DFT results

| Compound | Space group | Case | Method | Result |
|---|---|---|---|---|
| Ni4CoFe3 | P4/mmm | - | EAM (force field) | volume 11.2 Å³ per atom |
| AuCu3-type Al3Pu | - | +4.5% biaxial (001) strain at constant perpendicular cell length | mBEEF | magnetic moment 0.00 μB per atom |